First-principles data

| Compound | Space group | Theory | Formation energy [eV/atom] |
|---|---|---|---|
| Ti2GaO | P63/mmc | r2SCAN+rVV10 | -1.64 |